Within BEEF-vdW, WNb5Al2 (P-4m2) is found to have a computed band gap of 0.00 eV.